Computed values

alpha-GeTe, Si_{Ge}, each chemical potential set to the energy per atom of the pure element by r²SCAN+rVV10 with HSE06 band edges (remark: not checked against measurements) → defect formation energy at mid-gap 0.57 eV, most stable charge state with the Fermi level at midgap 0.00 e
anosovite-type Ta₃N₅, Cuᵢ, each chemical potential set to the energy per atom of the pure element by HSE06 (remark: a lower state may be missing; not checked against measurements) → defect formation energy at mid-gap 0.17 eV, most stable charge state with the Fermi level at midgap 1 e, ΔE_f(q = +3) with the Fermi energy at the VBM -1.63 eV, ΔE_f(q = +2) with the Fermi energy at the VBM -1.52 eV, ΔE_f(q = +1) with the Fermi energy at the VBM -0.96 eV
orthorhombic Si₂ON₂ (Cmc2₁, orthorhombic), Fᵢ, each chemical potential set to the energy per atom of the pure element by rev-vdW-DF2 with HSE06 band edges (remark: a lower state may be missing; not checked against measurements) → defect formation energy at mid-gap -2.10 eV, most stable charge state with the Fermi level at midgap -1 e
4H-SiC, Gd_{C}, substitutional 2a site bonded to 4 Si, mean bond length at the site 1.89 Å, atoms exchanged with the pure elemental phases by rev-vdW-DF2 with HSE06 band edges (remark: not converged with the cell's size; the guest's 4f shell is frozen; not checked against measurements) → defect formation energy at mid-gap 9.41 eV, most stable charge state with the Fermi level at midgap 2 e
2H-WSe₂, Ca_{W}, each chemical potential set to the energy per atom of the pure element by r²SCAN+rVV10 with HSE06 band edges (remark: not checked against measurements) → defect formation energy at mid-gap 1.13 eV, most stable charge state with the Fermi level at midgap -1 e
ZrO2 (Pca21), Bi on Zr's site, with the pure elements as reservoirs by rev-vdW-DF2 with HSE06 band edges (remark: not checked against measurements) → defect formation energy at mid-gap 7.35 eV, most stable charge state with the Fermi level at midgap -1 e
2H-MoS₂, Coᵢ, each chemical potential set to the energy per atom of the pure element by HSE06 (remark: a lower state may be missing; a hybrid suits this metal reservoir poorly; not checked against measurements) → defect formation energy at mid-gap 0.85 eV, most stable charge state with the Fermi level at midgap 1 e, ΔE_f(q = +1) with the Fermi energy at the VBM 0.13 eV, ΔE_f(q = 0) with the Fermi energy at the VBM 1.21 eV, ΔE_f(q = -1) with the Fermi energy at the VBM 2.60 eV
B-Ta₂O₅, Nb_{Ta}, each chemical potential set to the energy per atom of the pure element by r²SCAN with HSE06 band edges (remark: not checked against measurements) → defect formation energy at mid-gap 0.72 eV, most stable charge state with the Fermi level at midgap 0.00 e
ZnInGaO4 (R3m), Er on Zn's site, with the pure elements as reservoirs by rev-vdW-DF2 with HSE06 band edges (remark: the guest's 4f shell is frozen; not checked against measurements) → defect formation energy at mid-gap -5.10 eV, most stable charge state with the Fermi level at midgap 1 e
cubic AlAs, Taᵢ, each chemical potential set to the energy per atom of the pure element by r²SCAN with HSE06 band edges (remark: a lower state may be missing; not checked against measurements) → defect formation energy at mid-gap 3.54 eV, most stable charge state with the Fermi level at midgap 2 e
wurtzite ZnO, Be_{Zn}, each chemical potential set to the energy per atom of the pure element by HSE06 (remark: not checked against measurements) → defect formation energy at mid-gap -2.09 eV, most stable charge state with the Fermi level at midgap 0.00 e, ΔE_f(q = 0) with the Fermi energy at the VBM -2.09 eV
zincblende InSb, Sn_{Sb}, each chemical potential set to the energy per atom of the pure element by rev-vdW-DF2 with HSE06 band edges (remark: an unsure finite-size correction; not checked against measurements) → defect formation energy at mid-gap 0.74 eV, most stable charge state with the Fermi level at midgap -1 e
wurtzite BeO, Ruᵢ, under the most favourable growth conditions for the dopant, Δμ_Ru = 0 eV relative to the elemental phase by r²SCAN with HSE06 band edges (remark: a lower state may be missing; an unsure finite-size correction; not checked against measurements) → defect formation energy at mid-gap 12.08 eV
2H-WS₂, Cd_{W}, each chemical potential set to the energy per atom of the pure element by HSE06 (remark: a hybrid suits this metal reservoir poorly; not checked against measurements) → defect formation energy at mid-gap 5.77 eV, most stable charge state with the Fermi level at midgap -1 e, ΔE_f(q = 0) with the Fermi energy at the VBM 6.25 eV, ΔE_f(q = -1) with the Fermi energy at the VBM 6.56 eV, ΔE_f(q = -2) with the Fermi energy at the VBM 7.67 eV
Zn2SnO4 (P4122), Ge on Zn's site, on the 4a site with 6 O neighbours at a mean 2.13 Å, with the pure elements as reservoirs by r²SCAN with HSE06 band edges (remark: a lower state may be missing; not checked against measurements) → defect formation energy at mid-gap -1.42 eV, most stable charge state with the Fermi level at midgap 2 e
wurtzite CdSe, Li_{Cd}, each chemical potential set to the energy per atom of the pure element by HSE06 (remark: not checked against measurements) → defect formation energy at mid-gap -0.13 eV, most stable charge state with the Fermi level at midgap -1 e, ΔE_f(q = +1) with the Fermi energy at the VBM 0.38 eV, ΔE_f(q = -1) with the Fermi energy at the VBM 0.66 eV
hafnon (HfSiO₄), Cl_{O}, each chemical potential set to the energy per atom of the pure element by rev-vdW-DF2 with HSE06 band edges (remark: not converged with the cell's size; not checked against measurements) → defect formation energy at mid-gap 5.06 eV, most stable charge state with the Fermi level at midgap 1 e
cristobalite-like GeSe2 (I-42d), interstitial Mg, with the pure elements as reservoirs by r²SCAN+rVV10 with HSE06 band edges (remark: a lower state may be missing; not checked against measurements) → defect formation energy at mid-gap -1.10 eV, most stable charge state with the Fermi level at midgap 2 e
galena (PbS) (Fm-3m), Sn on Pb's site, with the pure elements as reservoirs by rev-vdW-DF2 with HSE06 band edges (remark: not checked against measurements) → defect formation energy at mid-gap 0.20 eV, most stable charge state with the Fermi level at midgap 0.00 e
rutile SnO₂, Asᵢ, each chemical potential set to the energy per atom of the pure element by HSE06 (remark: a lower state may be missing; the guest may have taken a host atom's site; not checked against measurements) → defect formation energy at mid-gap 1.43 eV, most stable charge state with the Fermi level at midgap 3 e, ΔE_f(q = +3) with the Fermi energy at the VBM -2.87 eV
zincblende InAs (F4̄3m, cubic), Cᵢ, each chemical potential set to the energy per atom of the pure element by r²SCAN+rVV10 with HSE06 band edges (remark: a lower state may be missing; not checked against measurements) → defect formation energy at mid-gap 4.70 eV, most stable charge state with the Fermi level at midgap 1 e
tetragonal GeSi₃ (P4̄m2, tetragonal), S_{Ge}, ordered alloy, chemical potentials referenced to the elemental phases by r²SCAN with HSE06 band edges (remark: not checked against measurements) → defect formation energy at mid-gap 1.24 eV, most stable charge state with the Fermi level at midgap 1 e
tetragonal SnO, La_{Sn}, each chemical potential set to the energy per atom of the pure element by r²SCAN+rVV10 with HSE06 band edges (remark: an unsure finite-size correction; not checked against measurements) → defect formation energy at mid-gap -3.87 eV, most stable charge state with the Fermi level at midgap 1 e
cubic Dy₂O₃, Pᵢ, each chemical potential set to the energy per atom of the pure element by r²SCAN with HSE06 band edges (remark: a lower state may be missing; an unsure finite-size correction; the guest's 4f shell is frozen; not checked against measurements) → defect formation energy at mid-gap 2.30 eV, most stable charge state with the Fermi level at midgap 3 e